First-principles data

Crystal  Functional  Remark  Result
pseudomorphic Ni/Cu(110)  RPBE  the same calculation in r2SCAN+rVV10 missed its lab check on wetting  differential formation energy per atom of monolayer 1, unstrained bulk metal reference (wetting if negative) 0.48 eV; ΔE per atom for adding monolayer 2 from unstrained bulk metal -0.03 eV; ΔE per atom for adding monolayer 3 from unstrained bulk metal 0.04 eV; difference in surface energy between the 1 ML-covered and clean substrate, film atoms referenced to the bulk metal 0.81 J/m^2; energy released per atom on forming the first monolayer from free gas-phase atoms (positive if exothermic) 3.65 eV; energy per atom to bury the first monolayer beneath the top substrate layer -0.32 eV
pseudomorphic Hf/V(100)  RPBE  the same calculation in r2SCAN+rVV10 missed its lab check on wetting; the slab's magnetism may be an artefact  differential formation energy per atom of monolayer 1, unstrained bulk metal reference (wetting if negative) -0.23 eV; ΔE per atom for adding monolayer 2 from unstrained bulk metal 0.31 eV; ΔE per atom for adding monolayer 3 from unstrained bulk metal 0.00 eV; difference in surface energy between the 1 ML-covered and clean substrate, film atoms referenced to the bulk metal -0.41 J/m^2; energy released per atom on forming the first monolayer from free gas-phase atoms (positive if exothermic) 6.13 eV; energy per atom to bury the first monolayer beneath the top substrate layer 0.92 eV
pseudomorphic Ti/Ag(100)  DFT-PBEsol  the same calculation in r2SCAN+rVV10 missed its lab check on wetting  differential formation energy per atom of monolayer 1, unstrained bulk metal reference (wetting if negative) 0.81 eV; ΔE per atom for adding monolayer 2 from unstrained bulk metal -0.64 eV; ΔE per atom for adding monolayer 3 from unstrained bulk metal 0.16 eV; difference in surface energy between the 1 ML-covered and clean substrate, film atoms referenced to the bulk metal 1.57 J/m^2; energy released per atom on forming the first monolayer from free gas-phase atoms (positive if exothermic) 5.02 eV; energy per atom to bury the first monolayer beneath the top substrate layer -0.71 eV
pseudomorphic Pt/V(100)  r²SCAN+rVV10  this method missed its lab check on wetting; the slab's magnetism may be an artefact  differential formation energy per atom of monolayer 1, unstrained bulk metal reference (wetting if negative) -1.49 eV; ΔE per atom for adding monolayer 2 from unstrained bulk metal 0.29 eV; ΔE per atom for adding monolayer 3 from unstrained bulk metal 0.22 eV; difference in surface energy between the 1 ML-covered and clean substrate, film atoms referenced to the bulk metal -2.69 J/m^2; energy released per atom on forming the first monolayer from free gas-phase atoms (positive if exothermic) 7.60 eV; energy per atom to bury the first monolayer beneath the top substrate layer 0.24 eV
pseudomorphic Fe on Zn(0001)  r²SCAN+rVV10  this method missed its lab check on wetting  differential formation energy per atom of monolayer 1, unstrained bulk metal reference (wetting if negative) 0.99 eV; ΔE per atom for adding monolayer 2 from unstrained bulk metal -0.06 eV; ΔE per atom for adding monolayer 3 from unstrained bulk metal 0.08 eV; difference in surface energy between the 1 ML-covered and clean substrate, film atoms referenced to the bulk metal 2.71 J/m^2; energy released per atom on forming the first monolayer from free gas-phase atoms (positive if exothermic) 3.90 eV; energy per atom to bury the first monolayer beneath the top substrate layer -0.68 eV
pseudomorphic Ru/Zn(0001)  RPBE  the same calculation in r2SCAN+rVV10 missed its lab check on wetting  differential formation energy per atom of monolayer 1, unstrained bulk metal reference (wetting if negative) 1.05 eV; ΔE per atom for adding monolayer 2 from unstrained bulk metal -0.05 eV; ΔE per atom for adding monolayer 3 from unstrained bulk metal -0.08 eV; difference in surface energy between the 1 ML-covered and clean substrate, film atoms referenced to the bulk metal 2.72 J/m^2; energy released per atom on forming the first monolayer from free gas-phase atoms (positive if exothermic) 4.92 eV; energy per atom to bury the first monolayer beneath the top substrate layer -0.68 eV
gold film strained to the in-plane lattice constant of monolayer MoS₂  DFT-PBEsol  the same calculation in r2SCAN+rVV10 missed its lab check on wetting  differential formation energy per atom of monolayer 1, unstrained bulk metal reference (wetting if negative) 1.12 eV; ΔE per atom for adding monolayer 2 from unstrained bulk metal 0.08 eV; ΔE per atom for adding monolayer 3 from unstrained bulk metal -0.05 eV; difference in surface energy between the 1 ML-covered and clean substrate, film atoms referenced to the bulk metal 2.11 J/m^2; energy released per atom on forming the first monolayer from free gas-phase atoms (positive if exothermic) 2.61 eV
pseudomorphic Re/Al(110)  r²SCAN+rVV10  this method missed its lab check on wetting  differential formation energy per atom of monolayer 1, unstrained bulk metal reference (wetting if negative) 1.36 eV; ΔE per atom for adding monolayer 2 from unstrained bulk metal 0.29 eV; ΔE per atom for adding monolayer 3 from unstrained bulk metal -0.17 eV; difference in surface energy between the 1 ML-covered and clean substrate, film atoms referenced to the bulk metal 1.94 J/m^2; energy released per atom on forming the first monolayer from free gas-phase atoms (positive if exothermic) 6.60 eV; energy per atom to bury the first monolayer beneath the top substrate layer -1.48 eV
pseudomorphic W on bare ZrN(100)  DFT-PBEsol  the same calculation in r2SCAN+rVV10 missed its lab check on wetting  differential formation energy per atom of monolayer 1, unstrained bulk metal reference (wetting if negative) 2.76 eV; ΔE per atom for adding monolayer 2 from unstrained bulk metal -1.07 eV; ΔE per atom for adding monolayer 3 from unstrained bulk metal 0.49 eV; difference in surface energy between the 1 ML-covered and clean substrate, film atoms referenced to the bulk metal 4.22 J/m^2; energy released per atom on forming the first monolayer from free gas-phase atoms (positive if exothermic) 6.38 eV
pseudomorphic Au/Ag(111)  RPBE  the same calculation in r2SCAN+rVV10 missed its lab check on wetting  differential formation energy per atom of monolayer 1, unstrained bulk metal reference (wetting if negative) -0.13 eV; ΔE per atom for adding monolayer 2 from unstrained bulk metal 0.04 eV; ΔE per atom for adding monolayer 3 from unstrained bulk metal 0.04 eV; difference in surface energy between the 1 ML-covered and clean substrate, film atoms referenced to the bulk metal -0.28 J/m^2; energy released per atom on forming the first monolayer from free gas-phase atoms (positive if exothermic) 2.59 eV; energy per atom to bury the first monolayer beneath the top substrate layer 0.05 eV
pseudomorphic Mo/Ir(111)  rev-vdW-DF2  the same calculation in r2SCAN+rVV10 missed its lab check on wetting  differential formation energy per atom of monolayer 1, unstrained bulk metal reference (wetting if negative) 0.00 eV; ΔE per atom for adding monolayer 2 from unstrained bulk metal 0.28 eV; ΔE per atom for adding monolayer 3 from unstrained bulk metal 0.35 eV; difference in surface energy between the 1 ML-covered and clean substrate, film atoms referenced to the bulk metal -0.01 J/m^2; energy released per atom on forming the first monolayer from free gas-phase atoms (positive if exothermic) 6.76 eV; energy per atom to bury the first monolayer beneath the top substrate layer -0.88 eV
pseudomorphic Fe on monolayer h-BN  DFT-PBEsol  the same calculation in r2SCAN+rVV10 missed its lab check on wetting  differential formation energy per atom of monolayer 1, unstrained bulk metal reference (wetting if negative) 1.63 eV; ΔE per atom for adding monolayer 2 from unstrained bulk metal -0.01 eV; ΔE per atom for adding monolayer 3 from unstrained bulk metal 0.12 eV; difference in surface energy between the 1 ML-covered and clean substrate, film atoms referenced to the bulk metal 4.81 J/m^2; energy released per atom on forming the first monolayer from free gas-phase atoms (positive if exothermic) 4.03 eV
pseudomorphic Co/Pd(110)  DFT-PBEsol  the same calculation in r2SCAN+rVV10 missed its lab check on wetting  differential formation energy per atom of monolayer 1, unstrained bulk metal reference (wetting if negative) 0.39 eV; ΔE per atom for adding monolayer 2 from unstrained bulk metal 0.63 eV; difference in surface energy between the 1 ML-covered and clean substrate, film atoms referenced to the bulk metal 0.59 J/m^2; energy released per atom on forming the first monolayer from free gas-phase atoms (positive if exothermic) 5.43 eV; energy per atom to bury the first monolayer beneath the top substrate layer -0.12 eV
pseudomorphic Cu on Au(110)  r²SCAN+rVV10  this method missed its lab check on wetting; a form with a torn or sheared substrate is lower  differential formation energy per atom of monolayer 1, unstrained bulk metal reference (wetting if negative) 0.13 eV; difference in surface energy between the 1 ML-covered and clean substrate, film atoms referenced to the bulk metal 0.18 J/m^2; energy released per atom on forming the first monolayer from free gas-phase atoms (positive if exothermic) 4.00 eV; energy per atom to bury the first monolayer beneath the top substrate layer -0.02 eV
iridium film strained to the in-plane lattice constant of monolayer WS₂  rev-vdW-DF2  the same calculation in r2SCAN+rVV10 missed its lab check on wetting  differential formation energy per atom of monolayer 1, unstrained bulk metal reference (wetting if negative) 2.95 eV; ΔE per atom for adding monolayer 2 from unstrained bulk metal 0.67 eV; ΔE per atom for adding monolayer 3 from unstrained bulk metal 0.67 eV; difference in surface energy between the 1 ML-covered and clean substrate, film atoms referenced to the bulk metal 5.43 J/m^2; energy released per atom on forming the first monolayer from free gas-phase atoms (positive if exothermic) 4.75 eV
pseudomorphic Ru on Nb(110)  r²SCAN+rVV10  this method missed its lab check on wetting  differential formation energy per atom of monolayer 1, unstrained bulk metal reference (wetting if negative) 0.09 eV; ΔE per atom for adding monolayer 2 from unstrained bulk metal 0.81 eV; ΔE per atom for adding monolayer 3 from unstrained bulk metal 0.42 eV; difference in surface energy between the 1 ML-covered and clean substrate, film atoms referenced to the bulk metal 0.18 J/m^2; energy released per atom on forming the first monolayer from free gas-phase atoms (positive if exothermic) 6.58 eV; energy per atom to bury the first monolayer beneath the top substrate layer -0.14 eV
pseudomorphic Fe on Rh(100)  r²SCAN+rVV10  this method missed its lab check on wetting  differential formation energy per atom of monolayer 1, unstrained bulk metal reference (wetting if negative) -0.11 eV; ΔE per atom for adding monolayer 2 from unstrained bulk metal 0.03 eV; ΔE per atom for adding monolayer 3 from unstrained bulk metal -0.03 eV; difference in surface energy between the 1 ML-covered and clean substrate, film atoms referenced to the bulk metal -0.24 J/m^2; energy released per atom on forming the first monolayer from free gas-phase atoms (positive if exothermic) 4.99 eV; energy per atom to bury the first monolayer beneath the top substrate layer -0.26 eV
pseudomorphic Ni/V(100)  RPBE  the same calculation in r2SCAN+rVV10 missed its lab check on wetting; the slab's magnetism may be an artefact  differential formation energy per atom of monolayer 1, unstrained bulk metal reference (wetting if negative) -0.53 eV; ΔE per atom for adding monolayer 2 from unstrained bulk metal 0.04 eV; ΔE per atom for adding monolayer 3 from unstrained bulk metal 0.16 eV; difference in surface energy between the 1 ML-covered and clean substrate, film atoms referenced to the bulk metal -0.93 J/m^2; energy released per atom on forming the first monolayer from free gas-phase atoms (positive if exothermic) 4.66 eV; energy per atom to bury the first monolayer beneath the top substrate layer 0.50 eV
pseudomorphic Re/Hf(0001)  RPBE  the same calculation in r2SCAN+rVV10 missed its lab check on wetting; the slab's magnetism may be an artefact  differential formation energy per atom of monolayer 1, unstrained bulk metal reference (wetting if negative) 1.14 eV; ΔE per atom for adding monolayer 2 from unstrained bulk metal 0.67 eV; ΔE per atom for adding monolayer 3 from unstrained bulk metal 0.74 eV; difference in surface energy between the 1 ML-covered and clean substrate, film atoms referenced to the bulk metal 2.01 J/m^2; energy released per atom on forming the first monolayer from free gas-phase atoms (positive if exothermic) 5.91 eV; energy per atom to bury the first monolayer beneath the top substrate layer -0.83 eV
pseudomorphic Zn/Al(111)  rev-vdW-DF2  the same calculation in r2SCAN+rVV10 missed its lab check on wetting  differential formation energy per atom of monolayer 1, unstrained bulk metal reference (wetting if negative) -0.03 eV; ΔE per atom for adding monolayer 2 from unstrained bulk metal 0.03 eV; ΔE per atom for adding monolayer 3 from unstrained bulk metal 0.01 eV; difference in surface energy between the 1 ML-covered and clean substrate, film atoms referenced to the bulk metal -0.07 J/m^2; energy released per atom on forming the first monolayer from free gas-phase atoms (positive if exothermic) 1.14 eV; energy per atom to bury the first monolayer beneath the top substrate layer 0.07 eV
osmium film strained to the in-plane lattice constant of bare TaC(100)  rev-vdW-DF2  the same calculation in r2SCAN+rVV10 missed its lab check on wetting  differential formation energy per atom of monolayer 1, unstrained bulk metal reference (wetting if negative) 1.71 eV; ΔE per atom for adding monolayer 2 from unstrained bulk metal 0.49 eV; ΔE per atom for adding monolayer 3 from unstrained bulk metal 0.68 eV; difference in surface energy between the 1 ML-covered and clean substrate, film atoms referenced to the bulk metal 2.76 J/m^2; energy released per atom on forming the first monolayer from free gas-phase atoms (positive if exothermic) 7.00 eV
pseudomorphic Nb/Au(110)  r²SCAN+rVV10  this method missed its lab check on wetting  differential formation energy per atom of monolayer 1, unstrained bulk metal reference (wetting if negative) 1.03 eV; ΔE per atom for adding monolayer 2 from unstrained bulk metal 0.05 eV; ΔE per atom for adding monolayer 3 from unstrained bulk metal -0.03 eV; difference in surface energy between the 1 ML-covered and clean substrate, film atoms referenced to the bulk metal 1.39 J/m^2; energy released per atom on forming the first monolayer from free gas-phase atoms (positive if exothermic) 5.73 eV; energy per atom to bury the first monolayer beneath the top substrate layer -1.11 eV
pseudomorphic Ru on V(110)  rev-vdW-DF2  the same calculation in r2SCAN+rVV10 missed its lab check on wetting  differential formation energy per atom of monolayer 1, unstrained bulk metal reference (wetting if negative) -0.24 eV; ΔE per atom for adding monolayer 2 from unstrained bulk metal 0.60 eV; ΔE per atom for adding monolayer 3 from unstrained bulk metal 0.29 eV; difference in surface energy between the 1 ML-covered and clean substrate, film atoms referenced to the bulk metal -0.62 J/m^2; energy released per atom on forming the first monolayer from free gas-phase atoms (positive if exothermic) 7.40 eV; energy per atom to bury the first monolayer beneath the top substrate layer 0.15 eV
pseudomorphic Nb/Ti(0001)  r²SCAN+rVV10  this method missed its lab check on wetting; the slab's magnetism may be an artefact  differential formation energy per atom of monolayer 1, unstrained bulk metal reference (wetting if negative) 0.33 eV; ΔE per atom for adding monolayer 2 from unstrained bulk metal 0.10 eV; ΔE per atom for adding monolayer 3 from unstrained bulk metal 0.12 eV; difference in surface energy between the 1 ML-covered and clean substrate, film atoms referenced to the bulk metal 0.71 J/m^2; energy released per atom on forming the first monolayer from free gas-phase atoms (positive if exothermic) 6.43 eV; energy per atom to bury the first monolayer beneath the top substrate layer -0.15 eV